DFT results

According to r²SCAN, an O vacancy (charge +1; the missing O was bonded to 2 In and 1 Ga; nearest metals In at 2.0 Å, In at 2.1 Å, Ga at 2.3 Å, Ga at 3.5 Å and In at 3.8 Å) in a-InGaZnO4 cooled at a rate of 270 × 10¹² K/s (remark: not checked against measurements; a learned potential made the glass; this form is never the stable one in HSE06) has a square root of the second central moment of the full EPR spectrum due to In, Ga and H hyperfine interactions of 448.5 mT, a second-moment width √M_2 of the full In, Ga and H ESR hyperfine envelope omitting the nucleus with the largest share of M_2 of 32.9 mT and a spin-density participation ratio normalised to a cell of about 170 atoms of 0.035.